Computed values

Crystal  Space group  Case  Theory  Result
K5CuBi2  R-3m  -  sX-LDA  calculated smallest direct gap 0.475 eV
PbGe₃O₈  Immm, No. 71  -  HSE  calculated band gap 2.29 eV
CrV₂CN₂  Fmmm, No. 69  (001)-plane biaxial strain: +0.5%  HSE  calculated band gap 0.00 eV
Sc₅Ag₄Al  P4/mmm, No. 123  (100)-plane biaxial strain: +1.5%  PET-OMat-S (machine-learned potential)  volume 20.3 Å³/atom